First-principles data

Within r2SCAN with semicore states, a Ga atom (bonded to 4 O at 1.83 to 1.88 Å) (the lower in coupling of 2 such) in amorphous InGaZnO4 of low density (4.75 g/cm³) (defect-free, quenched sample 3) (remark: such values missed their lab check; a learned potential made the glass) is found to have a quadrupole interaction constant C_Q of the ⁷¹Ga nucleus of -10.7 MHz.